formula, space group, case, functional, remark, result
RhBiTe, P213, -, r²SCAN, signs depend on the cell's orientation, piezoelectric strain coefficient d14 -5.3 pC/N
CdBaS2, Pnma, electrons in the conduction band, r²SCAN with spin–orbit coupling, -, thermopower at 900 K for a doping level of 1e+18 cm⁻³ -514 μV K⁻¹; thermopower at 900 K for a doping level of 1e+19 cm⁻³ -320 μV K⁻¹; thermopower at 900 K for a doping level of 1e+20 cm⁻³ -150 μV K⁻¹